Calculated properties

PET-OMat-S (machine-learned potential) gives ScRhGa5 (space group P4/mmm) a lowest optical phonon frequency at Γ (imaginary shown as negative) of 86.68 cm^-1.